Calculated properties

a mean-field microkinetic model on r2SCAN+rVV10//rev-vdW-DF2 (worse than guessing on published processes) predicts that molybdenum thermal ALD on the Mo(321) surface by alternating MoF₆ and NH₃ pulses (doses: 10 Pa for 2 s then 100 Pa for 10 s, with 5 s purges) (remark: this model missed its lab check; every site acts as a step edge in the model; saturation is unsure, as dense layers rebuild the surface; no growth of Mo, with solid MoN favoured; that may be false, as this functional puts deposition too far uphill) has a net GPC (Mo, 300 °C) of 0.00 atoms/nm².
a mean-field microkinetic model on rev-vdW-DF2 (worse than guessing on published processes) gives Mo₃Si thermal ALD with alternating Mo(CO)₆ and Si₃H₈ pulses, Mo(CO)₆ first, on Si-terminated Mo₃Si(110) (doses: 10 Pa for 2 s then 100 Pa for 10 s, with 5 s purges) (remark: this model missed its lab check; growth from the precursor alone may be false; the model has no sink for the precursor's carbon, so any that stays limits growth; no growth of Mo3Si; that may be false, as this functional puts deposition too far uphill) a net GPC (Mo, 100 °C) of 0.00 atoms/nm², a net GPC (Si, 100 °C) of 0.00 atoms/nm², a net GPC (Mo, 200 °C) of 0.00 atoms/nm², a net GPC (Si, 200 °C) of 0.00 atoms/nm², a net GPC (Mo, 300 °C) of 0.0050 atoms/nm² and a net GPC (Si, 300 °C) of 0.010 atoms/nm².